- CaMg2P2 (P-3m1): r2SCAN+rVV10 ρ 2.35 g/cm^3, energy above the lowest-energy combination of other phases -114 meV/atom, atomization energy per atom 3.74 eV/atom